crystal	space group	case	method	result
NbP	P-6m2	Cr_Nb center, under +1.5% of biaxial strain in the (0001) plane, 12.5% Cr	GGA-PBE	mean density of states in a window of roughly ±0.4 eV centred on EF 0.379 states/eV per atom
Hf4CN3	I4/mmm	neutral C interstitial, 32-atom cell	r²SCAN	mean density of states in a window of roughly ±0.4 eV centred on EF 0.213 states/eV per atom
FeCo2NiPd4	Pm	-	vdW-DF-cx	mean density of states in a window of roughly ±0.4 eV centred on EF 1.048 states/eV per atom; spin polarization P close to the Fermi level -62.25 %; largest on-site spin moment 2.974 Bohr magnetons
LiBC5	Amm2	Ni_Li center, 16.7% Ni	GGA-PBE	mean density of states in a window of roughly ±0.4 eV centred on EF 0.077 states/eV per atom; spin polarization P close to the Fermi level -32.42 %; total spin magnetic moment of the cell 0.732 Bohr magnetons; largest on-site spin moment 0.551 Bohr magnetons